Calculated properties

DFT (PBEsol) run on LaCoPtAs2 [I-4m2] finished: density of electronic states g(E) within roughly 0.4 eV on either side of the Fermi level = 0.675 states/eV per atom, spin polarization near the Fermi level = -18.69 %, maximum phonon frequency at Γ (simulation cell) = 238.6 cm-1, maximum local spin moment = 1.135 Bohr magnetons
optB88-vdW run on LaNiON [Pmmm, No. 47] finished: density of electronic states g(E) within roughly 0.4 eV on either side of the Fermi level = 0.583 states/eV per atom
PBEsol+SOC run on Ni3Cu [R-3m] finished: density of electronic states g(E) within roughly 0.4 eV on either side of the Fermi level = 1.317 states/eV per atom, maximum local spin moment = 0.620 Bohr magnetons, maximum absolute local orbital moment = 0.052 Bohr magnetons
HSE06 hybrid DFT run on Cr3Si-type Nb3Sb finished: density of electronic states g(E) within roughly 0.4 eV on either side of the Fermi level = 0.425 states/eV per atom